Simulation summary

PBEsol gives Fe2NiSi in #216 a density of electronic states g(E) within roughly 0.2 eV on either side of the Fermi level of 0.991 states/eV per atom, an avg. Fermi velocity vF of 2.784 10⁵ m/s, an electron spin polarization in an energy window around EF of -50.70 % and a highest spin magnetic moment among all atomic sites of 2.511 μ_B.

HSE06 predicts that Cd5Rb in #191 (lattice fixed to that of RbAu5) has a density of electronic states g(E) within roughly 0.2 eV on either side of the Fermi level of 0.386 states/eV per atom.

OFR2 predicts that Al2Cu in #15 has a density of electronic states g(E) within roughly 0.2 eV on either side of the Fermi level of 0.335 states/eV per atom.

WC gives Ge2SiSn in #156 (P = 1.5 GPa) a density of electronic states g(E) within roughly 0.2 eV on either side of the Fermi level of 0.104 states/eV per atom.